Computed values

At the HSE06 hybrid DFT level, monoclinic InHgBi2Sb2 (Pm) shows an elastic Debye temperature θ_D of 122.2 K.